Relaxed structures from a DFT study of Mg on Ga's site at the Ga core of the Lomer edge dislocation in GaP (F-43m)

They can include metastable forms and reference structures, such as a clean host or a free molecule. Learned potentials proposed many of the starting structures, and made any amorphous part.

The defect in the dipole's cell (Ga279MgP280, charge +1), relaxed in r2SCAN:
560
Lattice="19.1433 -19.3605 -1.9294 19.1434 19.3605 1.9258 0 0 15.4207" pbc="T T T"
Ga 19.176 -17.298 -0.004
P 17.368 -15.866 -0.004
P 21.191 -15.921 -0.004
Ga 19.659 -11.77 -0.005
Ga 23.497 -11.807 -0.003
Ga 15.913 -11.669 -0.004
Ga 12.149 -11.505 -0.002
P 21.594 -10.389 -0.006
P 25.478 -10.436 -0.015
P 10.209 -10.251 -0.001
P 14.08 -10.258 -0.004
P 17.82 -10.331 -0.005
Ga 8.282 -6.42 0.002
Ga 12.129 -6.418 -0.004
Ga 15.883 -6.302 -0.007
Ga 19.604 -6.222 -0.004
Ga 23.454 -6.207 -0.004
Ga 27.381 -6.131 -0.003
Ga 31.324 -6.131 -0.002
P 10.206 -5.177 -0.002
P 6.457 -5.02 0.004
P 13.956 -5.018 -0.006
P 17.668 -4.838 -0.003
P 21.473 -4.823 -0.003
P 25.358 -4.77 -0.003
P 33.346 -4.77 -0.003
P 29.353 -4.658 -0.003
Ga 8.982 -1.204 -0.005
Ga 11.421 -1.205 -0.009
Ga 5.308 -0.794 -0.007
Ga 15.107 -0.796 -0.009
Ga 1.466 -0.708 0
Ga 18.951 -0.71 -0.001
Ga 22.836 -0.669 -0.002
Ga 35.87 -0.668 -0.004
Ga 26.785 -0.577 -0.002
Ga 31.921 -0.576 -0.003
P 10.207 2.861 1.847
P 18.788 -18.643 1.924
Ga 17.581 -14.506 1.923
Ga 21.389 -14.549 1.923
P 23.384 -13.207 1.922
P 19.534 -13.137 1.922
P 15.834 -12.992 1.923
Ga 10.208 -8.963 1.927
Ga 14.077 -8.967 1.923
Ga 17.831 -8.992 1.922
Ga 21.606 -9 1.923
Ga 25.483 -9.023 1.924
P 8.271 -7.706 1.93
P 12.146 -7.705 1.924
P 15.948 -7.617 1.922
P 19.695 -7.589 1.923
P 23.53 -7.607 1.924
P 27.419 -7.565 1.925
Ga 10.198 -3.904 1.925
Ga 6.555 -3.709 1.932
Ga 13.852 -3.705 1.919
Ga 17.477 -3.481 1.925
Ga 21.291 -3.449 1.925
Ga 25.227 -3.374 1.925
Ga 33.479 -3.373 1.925
Ga 29.353 -3.228 1.925
P 8.456 -2.444 1.923
P 11.948 -2.447 1.923
P 4.905 -2.123 1.928
P 15.509 -2.124 1.927
P 19.29 -2.059 1.927
P 23.148 -2.03 1.926
P 35.556 -2.029 1.924
P 27.155 -1.927 1.925
P 31.551 -1.927 1.925
Ga 7.908 1.807 1.901
Ga 12.501 1.801 1.904
Ga 3.907 2.022 1.927
Ga 16.506 2.019 1.93
Ga 20.384 2.06 1.927
Ga 24.175 2.119 1.927
Ga 34.53 2.12 1.923
Ga 27.702 2.575 1.925
Ga 31.003 2.576 1.924
P 6.018 3.317 1.931
P 14.394 3.311 1.938
P 18.368 3.437 1.93
P 22.193 3.492 1.928
P 25.759 3.773 1.926
P 32.946 3.774 1.923
P 29.352 4.123 1.925
Ga 8.241 7.428 1.94
Ga 12.175 7.428 1.942
Ga 16.061 7.55 1.932
Ga 19.899 7.587 1.93
Ga 23.647 7.689 1.929
Ga 27.413 7.855 1.926
P 10.208 8.876 1.929
P 14.081 8.923 1.917
P 17.965 8.968 1.93
P 21.739 9.026 1.93
P 25.481 9.101 1.929
Ga 19.955 13.137 1.929
Ga 23.673 13.054 1.931
Ga 16.107 13.153 1.927
P 18.087 14.538 1.927
P 21.891 14.521 1.929
P 21.191 -15.921 3.849
Ga 19.659 -11.77 3.849
Ga 23.497 -11.807 3.848
P 17.82 -10.331 3.85
Ga 15.882 -6.301 3.848
P 13.954 -5.015 3.849
Ga 19.176 -17.298 3.852
P 17.368 -15.866 3.851
Ga 15.913 -11.669 3.851
Ga 12.149 -11.505 3.853
P 21.594 -10.389 3.851
P 25.479 -10.437 3.863
P 10.209 -10.252 3.854
P 14.08 -10.258 3.851
Ga 8.282 -6.418 3.857
Ga 12.128 -6.416 3.851
Ga 19.604 -6.222 3.851
Ga 23.454 -6.207 3.852
Ga 27.381 -6.131 3.852
Ga 31.324 -6.131 3.853
P 10.206 -5.174 3.854
P 6.458 -5.018 3.859
P 17.667 -4.837 3.852
P 21.473 -4.822 3.853
P 25.358 -4.77 3.853
P 33.347 -4.77 3.853
P 29.353 -4.658 3.853
Ga 8.98 -1.207 3.857
Ga 11.423 -1.209 3.852
Ga 5.325 -0.781 3.856
Ga 15.089 -0.783 3.853
Ga 1.471 -0.706 3.855
Ga 18.946 -0.708 3.854
Ga 22.834 -0.668 3.854
Ga 35.872 -0.667 3.851
Ga 26.785 -0.577 3.853
Ga 31.921 -0.576 3.852
P 7.429 0.507 3.852
P 12.985 0.5 3.858
P 3.521 0.673 3.853
P 16.895 0.671 3.856
P 20.772 0.716 3.855
P 24.659 0.788 3.854
P 34.046 0.789 3.851
P 28.232 1.296 3.853
P 30.473 1.296 3.852
Mg 10.207 4.44 3.853
Ga 6.151 4.739 3.852
Ga 14.262 4.735 3.857
Ga 18.17 4.808 3.857
Ga 21.98 4.852 3.856
Ga 25.663 5.093 3.854
Ga 33.043 5.094 3.851
Ga 29.353 5.368 3.852
P 8.169 6.033 3.853
P 12.247 6.032 3.856
P 16.174 6.149 3.858
P 20.026 6.22 3.858
P 23.727 6.367 3.856
P 27.421 6.575 3.854
P 31.284 6.575 3.851
Ga 10.209 10.317 3.855
Ga 14.077 10.337 3.856
Ga 17.954 10.358 3.857
Ga 21.728 10.365 3.858
Ga 25.482 10.391 3.857
P 23.611 11.74 3.859
P 12.141 11.795 3.855
P 16.03 11.752 3.856
P 19.864 11.769 3.857
Ga 18.27 15.912 3.855
Ga 22.081 15.879 3.856
P 20.27 17.303 3.854
P 18.785 -18.643 5.779
Ga 21.405 -14.551 5.776
Ga 17.588 -14.506 5.778
P 23.415 -13.209 5.774
P 19.546 -13.138 5.777
P 15.839 -12.992 5.778
Ga 10.208 -8.963 5.782
Ga 14.077 -8.967 5.778
Ga 17.831 -8.992 5.777
Ga 21.606 -9 5.778
Ga 25.48 -9.017 5.784
P 8.271 -7.706 5.784
P 12.146 -7.705 5.779
P 15.948 -7.617 5.776
P 19.696 -7.589 5.779
P 23.528 -7.605 5.784
P 27.42 -7.565 5.781
Ga 10.198 -3.904 5.783
Ga 6.555 -3.709 5.789
Ga 13.852 -3.705 5.776
Ga 17.477 -3.481 5.779
Ga 21.291 -3.449 5.781
Ga 25.227 -3.374 5.781
Ga 33.478 -3.373 5.781
Ga 29.353 -3.228 5.78
P 8.456 -2.444 5.787
P 11.948 -2.446 5.787
P 4.905 -2.123 5.782
P 15.509 -2.124 5.781
P 19.29 -2.059 5.781
P 23.148 -2.03 5.781
P 35.556 -2.029 5.779
P 27.155 -1.927 5.781
P 31.551 -1.927 5.78
Ga 7.908 1.807 5.805
Ga 12.5 1.802 5.809
Ga 3.908 2.022 5.779
Ga 16.506 2.019 5.782
Ga 20.384 2.06 5.783
Ga 24.175 2.119 5.782
Ga 34.53 2.121 5.778
Ga 27.702 2.575 5.78
Ga 31.003 2.576 5.78
P 6.019 3.317 5.772
P 14.395 3.311 5.779
P 18.368 3.437 5.784
P 22.193 3.492 5.784
P 25.759 3.773 5.782
P 32.946 3.774 5.778
P 29.352 4.123 5.78
Ga 8.241 7.428 5.767
Ga 12.175 7.428 5.769
Ga 16.061 7.551 5.783
Ga 19.899 7.587 5.785
Ga 23.647 7.689 5.784
Ga 27.413 7.855 5.781
P 10.208 8.876 5.78
P 14.082 8.923 5.795
P 17.965 8.968 5.786
P 21.739 9.026 5.786
P 25.481 9.101 5.784
Ga 19.956 13.138 5.784
Ga 23.675 13.056 5.786
Ga 16.108 13.154 5.784
P 18.088 14.538 5.783
P 21.892 14.522 5.783
P 10.207 2.862 5.861
Ga 19.173 -17.298 7.707
P 17.367 -15.865 7.706
P 21.187 -15.918 7.705
Ga 19.664 -11.771 7.704
Ga 23.504 -11.812 7.702
Ga 15.915 -11.67 7.705
Ga 12.15 -11.505 7.708
P 25.498 -10.461 7.704
P 21.601 -10.392 7.704
P 10.209 -10.252 7.709
P 14.081 -10.259 7.705
P 17.823 -10.332 7.704
Ga 8.282 -6.419 7.712
Ga 12.129 -6.418 7.706
Ga 15.883 -6.302 7.703
Ga 19.605 -6.222 7.706
Ga 23.454 -6.206 7.71
Ga 27.383 -6.131 7.708
Ga 31.323 -6.131 7.708
P 10.207 -5.177 7.711
P 6.457 -5.02 7.714
P 13.955 -5.018 7.704
P 17.668 -4.838 7.707
P 21.473 -4.822 7.709
P 25.359 -4.77 7.708
P 33.346 -4.77 7.709
P 29.353 -4.657 7.709
Ga 8.981 -1.204 7.719
Ga 11.421 -1.205 7.714
Ga 5.307 -0.794 7.718
Ga 15.105 -0.795 7.716
Ga 1.466 -0.707 7.709
Ga 18.95 -0.709 7.709
Ga 22.835 -0.668 7.709
Ga 35.87 -0.667 7.707
Ga 26.785 -0.576 7.708
Ga 31.921 -0.575 7.707
P 7.404 0.487 7.718
P 13.009 0.481 7.724
P 3.514 0.672 7.706
P 16.902 0.669 7.709
P 20.775 0.716 7.71
P 24.66 0.788 7.71
P 34.045 0.79 7.706
P 28.232 1.296 7.708
P 30.473 1.297 7.708
Ga 10.207 4.403 7.7
Ga 6.168 4.707 7.697
Ga 14.244 4.703 7.703
Ga 18.153 4.806 7.71
Ga 21.973 4.852 7.711
Ga 25.66 5.093 7.709
Ga 33.046 5.094 7.706
Ga 29.353 5.368 7.707
P 8.256 5.96 7.696
P 12.159 5.959 7.699
P 16.143 6.147 7.71
P 20.014 6.219 7.712
P 23.722 6.367 7.711
P 27.419 6.574 7.709
P 31.285 6.575 7.706
Ga 10.209 10.317 7.702
Ga 14.081 10.343 7.716
Ga 17.954 10.358 7.713
Ga 21.728 10.365 7.713
Ga 25.482 10.391 7.711
P 23.611 11.74 7.713
P 12.141 11.796 7.711
P 16.033 11.755 7.716
P 19.864 11.769 7.712
Ga 18.27 15.912 7.71
Ga 22.081 15.879 7.71
P 20.269 17.303 7.708
P 18.786 -18.643 9.635
Ga 21.404 -14.552 9.633
Ga 17.588 -14.506 9.634
P 23.414 -13.207 9.632
P 19.546 -13.137 9.633
P 15.839 -12.992 9.634
Ga 10.208 -8.964 9.636
Ga 14.079 -8.969 9.633
Ga 17.834 -8.994 9.632
Ga 21.61 -9.003 9.632
Ga 25.491 -9.033 9.634
P 8.27 -7.708 9.639
P 12.147 -7.707 9.634
P 15.95 -7.619 9.631
P 19.699 -7.592 9.633
P 23.537 -7.614 9.634
P 27.421 -7.568 9.635
Ga 10.199 -3.905 9.639
Ga 6.555 -3.713 9.644
Ga 13.852 -3.709 9.631
Ga 17.482 -3.486 9.636
Ga 21.291 -3.448 9.635
Ga 25.228 -3.373 9.635
Ga 33.477 -3.373 9.636
Ga 29.353 -3.226 9.635
P 11.951 -2.45 9.641
P 8.453 -2.448 9.642
P 4.9 -2.132 9.641
P 15.513 -2.132 9.64
P 19.291 -2.059 9.636
P 23.149 -2.03 9.636
P 35.555 -2.029 9.634
P 27.155 -1.926 9.636
P 31.55 -1.926 9.635
Ga 7.866 1.822 9.636
Ga 12.542 1.818 9.64
Ga 3.891 2.016 9.634
Ga 16.522 2.012 9.637
Ga 20.388 2.06 9.638
Ga 24.176 2.119 9.637
Ga 34.529 2.121 9.633
Ga 27.702 2.576 9.636
Ga 31.003 2.576 9.635
P 5.997 3.323 9.632
P 14.416 3.318 9.639
P 18.372 3.44 9.639
P 22.194 3.494 9.639
P 25.759 3.773 9.637
P 32.946 3.774 9.634
P 29.352 4.123 9.635
Ga 8.274 7.402 9.626
Ga 12.142 7.402 9.628
Ga 16.054 7.546 9.637
Ga 19.895 7.586 9.639
Ga 23.645 7.689 9.639
Ga 27.412 7.854 9.636
P 10.208 8.875 9.634
P 14.062 8.899 9.637
P 17.958 8.965 9.64
P 21.736 9.025 9.64
P 25.48 9.1 9.638
Ga 19.955 13.137 9.639
Ga 23.673 13.055 9.641
Ga 16.108 13.154 9.641
P 18.087 14.538 9.639
P 21.891 14.521 9.638
P 10.207 2.976 9.655
Ga 19.172 -17.298 11.562
P 17.367 -15.865 11.562
P 21.187 -15.918 11.561
Ga 19.664 -11.771 11.561
Ga 23.504 -11.812 11.563
Ga 15.915 -11.67 11.561
Ga 12.15 -11.505 11.563
P 25.498 -10.461 11.564
P 21.601 -10.392 11.561
P 10.209 -10.252 11.564
P 14.081 -10.259 11.561
P 17.823 -10.332 11.56
Ga 8.281 -6.421 11.567
Ga 12.129 -6.42 11.561
Ga 15.884 -6.304 11.558
Ga 19.607 -6.225 11.56
Ga 23.454 -6.206 11.559
Ga 27.383 -6.131 11.563
Ga 31.322 -6.131 11.563
P 10.207 -5.18 11.565
P 6.455 -5.023 11.569
P 13.957 -5.021 11.559
P 17.671 -4.842 11.562
P 21.474 -4.823 11.561
P 25.359 -4.77 11.562
P 33.345 -4.771 11.562
P 29.353 -4.657 11.562
Ga 8.984 -1.203 11.567
Ga 11.418 -1.204 11.563
Ga 5.311 -0.79 11.566
Ga 15.102 -0.792 11.564
Ga 1.465 -0.71 11.565
Ga 18.952 -0.711 11.565
Ga 22.836 -0.668 11.564
Ga 35.87 -0.667 11.562
Ga 26.786 -0.576 11.564
Ga 31.921 -0.575 11.563
P 7.417 0.5 11.562
P 12.996 0.494 11.568
P 3.514 0.671 11.563
P 16.901 0.668 11.567
P 20.775 0.716 11.566
P 24.66 0.788 11.565
P 34.045 0.79 11.561
P 28.232 1.297 11.563
P 30.473 1.297 11.563
Ga 10.208 4.445 11.565
Ga 6.162 4.708 11.562
Ga 14.25 4.704 11.568
Ga 18.155 4.806 11.567
Ga 21.972 4.852 11.567
Ga 25.659 5.093 11.565
Ga 33.046 5.095 11.561
Ga 29.353 5.368 11.563
P 8.252 5.965 11.564
P 12.164 5.964 11.566
P 16.144 6.149 11.568
P 20.013 6.22 11.568
P 23.722 6.367 11.566
P 27.419 6.575 11.564
P 31.286 6.575 11.561
Ga 10.209 10.315 11.565
Ga 14.069 10.327 11.566
Ga 17.949 10.355 11.567
Ga 21.725 10.364 11.568
Ga 25.48 10.39 11.566
P 16.024 11.745 11.566
P 23.608 11.738 11.568
P 12.14 11.792 11.565
P 19.86 11.766 11.566
Ga 18.27 15.913 11.565
Ga 22.076 15.874 11.567
P 20.268 17.302 11.563
P 18.785 -18.643 13.49
Ga 21.404 -14.551 13.491
Ga 17.588 -14.506 13.489
P 23.415 -13.209 13.49
P 19.546 -13.138 13.488
P 15.839 -12.992 13.489
Ga 10.208 -8.964 13.492
Ga 14.078 -8.968 13.488
Ga 17.832 -8.993 13.487
Ga 21.606 -9 13.488
Ga 25.48 -9.017 13.485
P 8.271 -7.707 13.495
P 12.146 -7.706 13.49
P 15.949 -7.618 13.487
P 19.696 -7.59 13.489
P 23.528 -7.605 13.485
P 27.42 -7.565 13.489
Ga 10.198 -3.905 13.49
Ga 6.555 -3.714 13.498
Ga 13.852 -3.71 13.485
Ga 17.482 -3.487 13.488
Ga 21.293 -3.45 13.49
Ga 25.228 -3.374 13.49
Ga 33.478 -3.374 13.49
Ga 29.353 -3.228 13.491
P 11.951 -2.451 13.488
P 8.453 -2.448 13.489
P 4.9 -2.132 13.489
P 15.514 -2.132 13.488
P 19.292 -2.06 13.492
P 23.149 -2.03 13.491
P 35.555 -2.029 13.489
P 27.155 -1.927 13.491
P 31.55 -1.927 13.49
Ga 7.866 1.823 13.49
Ga 12.543 1.817 13.494
Ga 3.891 2.016 13.493
Ga 16.522 2.012 13.496
Ga 20.388 2.06 13.493
Ga 24.176 2.119 13.493
Ga 34.529 2.121 13.489
Ga 27.702 2.576 13.491
Ga 31.003 2.576 13.49
P 10.207 2.976 13.475
P 5.997 3.323 13.492
P 14.416 3.318 13.499
P 18.372 3.44 13.496
P 22.194 3.494 13.494
P 25.759 3.773 13.492
P 32.946 3.774 13.489
P 29.352 4.123 13.49
Ga 8.274 7.402 13.502
Ga 12.142 7.402 13.504
Ga 16.054 7.546 13.498
Ga 19.895 7.586 13.496
Ga 23.645 7.689 13.494
Ga 27.412 7.854 13.492
P 10.208 8.875 13.496
P 14.062 8.899 13.496
P 17.958 8.965 13.496
P 21.736 9.025 13.496
P 25.48 9.1 13.494
Ga 19.952 13.134 13.494
Ga 23.672 13.053 13.496
Ga 16.107 13.154 13.49
P 18.086 14.538 13.491
P 21.888 14.517 13.493
P 7.404 0.487 15.406
P 13.011 0.48 15.413
P 3.514 0.671 15.421
P 16.902 0.669 15.424
P 20.776 0.716 15.421
P 24.66 0.788 15.42
P 34.045 0.789 15.416
P 28.232 1.296 15.418
P 30.473 1.296 15.418
Ga 10.207 4.403 15.429
Ga 6.168 4.707 15.428
Ga 14.244 4.703 15.433
Ga 18.153 4.806 15.425
Ga 21.972 4.852 15.422
Ga 25.66 5.093 15.42
Ga 33.045 5.094 15.417
Ga 29.353 5.368 15.418
P 8.256 5.96 15.431
P 12.159 5.959 15.433
P 16.143 6.147 15.426
P 20.014 6.219 15.424
P 23.722 6.367 15.422
P 27.419 6.574 15.419
P 31.285 6.575 15.417
Ga 10.209 10.317 15.428
Ga 14.081 10.343 15.416
Ga 17.953 10.358 15.422
Ga 21.727 10.364 15.423
Ga 25.481 10.391 15.422
P 23.61 11.739 15.424
P 12.141 11.795 15.419
P 16.032 11.755 15.417
P 19.863 11.768 15.422
Ga 18.268 15.911 15.419
Ga 22.076 15.874 15.419
P 20.267 17.301 15.419
